Simulation summary

[RPBE on r²SCAN geometries] ZrSi2 in Cmcm, No. 63, vacancy-mediated In diffusion, replacing Si, paired with a vacancy on the Si sublattice, axis lengths c < a < b (remark: the same calculation in r2SCAN missed its lab check): Q at fixed vacancy concentration = 1.03 eV
[optB86b-vdW on r²SCAN geometries] Mo2C in Pbcn, No. 60, vacancy-mediated Hf diffusion, substituting for Mo, with an Mo vacancy partner, cell setting a < c < b (remark: the same calculation in r2SCAN missed its lab check): Q at fixed vacancy concentration = 2.58 eV
[optB86b-vdW on r²SCAN geometries] Ti2AlC in P6_3/mmc, No. 194, vacancy-mediated Mg diffusion, substitutional on the Al site, paired with V_Al (remark: the same calculation in r2SCAN missed its lab check): Q at fixed vacancy concentration = 0.79 eV
[PBEsol on r²SCAN geometries] TiSi in Pnma, No. 62, vacancy-mediated Y diffusion, substituting for Ti, with an Ti vacancy partner, cell setting b < c < a (remark: the same calculation in r2SCAN missed its lab check): Q at fixed vacancy concentration = 3.27 eV
[RPBE on r²SCAN geometries] TaB2 in P6/mmm, No. 191, vacancy-mediated La diffusion, substitutional on the Ta site, paired with V_Ta (remark: the same calculation in r2SCAN missed its lab check): Q at fixed vacancy concentration = 5.68 eV
[PBEsol on r²SCAN geometries] VN in P-6m2, Cd migration by the vacancy mechanism, on N's site, paired with a vacancy of N (remark: the same calculation in r2SCAN missed its lab check; a structure wasn't relaxed in its final electronic state; an upper bound): Q at fixed vacancy concentration = 2.29 eV
[r2SCAN] V2N in P-31m, No. 162, vacancy-mediated Bi diffusion, on the V sublattice, in a pair with one V vacancy (remark: this method missed its lab check): Q at fixed vacancy concentration = 0.60 eV
[PBEsol on r²SCAN geometries] Ru2Al3 in I4/mmm, Zn migration by the vacancy mechanism, on Al's site, paired with a vacancy of Al (remark: the same calculation in r2SCAN missed its lab check; an upper bound): Q at fixed vacancy concentration = 0.83 eV